ordered Hf$_{0.5}$Ti$_{1.5}$SO$_3$ (space group No. 12) / WC (remark: doubtful: the cell and its end members may not have kept one structure) / HfTi$_3$O$_8$–HfTi$_3$S$_8$ mixing energy (Cmmm endmembers as reference): 171.9 meV/atom